Calculated properties

Compound & System & Theory & Mean in-plane Born effective charge of N (plane normal to c) [e] & Z*33(N), mean, with axis 3 along c [e] \\
\hline
Zn-Nb co-doped wurtzite GaN with 16.7% Zn and 8.33% Nb on the cation sites & stress-free, one quasi-random Ga36Zn8Nb4N48 cell & r2SCAN+rVV10 & -2.69 & -2.85 \\
Zn-Sn co-doped wurtzite AlN with 25% Zn and 25% Sn on the cation sites & stress-free, one quasi-random Al24Zn12Sn12N48 cell & r2SCAN+rVV10 & -2.60 & -2.74 \\
Mg-Hf co-doped wurtzite AlN with 8.33% Mg and 8.33% Hf on the cation sites & (0001) film at -3% biaxial strain, one quasi-random Al40Mg4Hf4N48 cell & r2SCAN+rVV10 & -2.58 & -2.73 \\
wurtzite AlN with Zn on 6.25% of the cation sites and Mo on 2.08% of the cation sites & stress-free, one quasi-random Al44Zn3MoN48 cell & r2SCAN+rVV10 & -2.54 & -2.71 \\
wurtzite AlN with Mg on 16.7% of the cation sites and Hf on 16.7% of the cation sites & (0001) film at +3% biaxial strain, one quasi-random Al32Mg8Hf8N48 cell & r2SCAN+rVV10 & -2.64 & -2.94 \\
wurtzite Al0.75Sc0.25N with B on 8.33% of the cation sites & (0001) film at -1% biaxial strain, one quasi-random Al32Sc12B4N48 cell & r2SCAN+rVV10 & -2.69 & -2.86 \\
Be-Zr co-doped wurtzite GaN with 8.33% Be and 8.33% Zr on the cation sites & stress-free, one quasi-random Ga40Be4Zr4N48 cell & r2SCAN+rVV10 & -2.69 & -2.86 \\
Ga0.75Sc0.25N (wurtzite), In content 16.7% of cation sites & stress-free, one quasi-random Ga28Sc12In8N48 cell & r2SCAN+rVV10 & -2.80 & -2.95 \\